Simulation summary

VAlBi (P3112) was studied in PET-OMat-S (machine-learned potential), where its formation energy equals 0.26 eV atom⁻¹. Sc₃InO₆ (Pc) was studied in PBE, where its formation energy equals -2.99 eV atom⁻¹. Within PET-OMat-S+D3(BJ) (machine-learned potential), BiSbSeTe₂ (C2/m) is found to have a formation energy of -0.25 eV atom⁻¹. ZnO (F4̄3m) was studied in RPBE (remark: doubtful: it includes the strain energy of another functional's geometry), where its formation energy equals -1.30 eV atom⁻¹. Measurements on ZnO (P63mc) find a formation enthalpy of -348 kJ/mol (298 K). IrO2 (P42/mnm) was studied in PBEsol, where its formation energy equals -0.89 eV atom⁻¹. As measured, IrO2 (P42/mnm) has a formation enthalpy of -242.7 kJ/mol, or -0.8385 eV/atom (298.15 K). Within SevenNet-0 (machine-learned potential), Ca₂ZrRuO₆ (I4/m) is found to have a formation energy of -2.49 eV atom⁻¹. Zr₃TaSi₂Ge₂ (Fmmm) was studied in r2SCAN (remark: doubtful: it includes the strain energy of another functional's geometry), where its formation energy equals -0.46 eV atom⁻¹. An atomically thin sheet of Zn₃Si₂GeS₉ was studied in PBEsol, where its formation energy equals -0.49 eV atom⁻¹. In₂GaB₃Al₂P₈ (Pm) was studied in r2SCAN, where its formation energy equals -0.23 eV atom⁻¹. An atomically thin sheet of Sn₃SSe₅ (Cm) (1 layer) was studied in r²SCAN+D3(BJ), where its formation energy equals -0.39 eV atom⁻¹. LiPSe₂ (Cc) was studied in PBE, where its formation energy equals -0.52 eV atom⁻¹. ordered Hf₀.₅Zr₀.₅O₂ (P2₁2₁2₁) was studied in PBEsol, where its formation energy equals -3.62 eV atom⁻¹.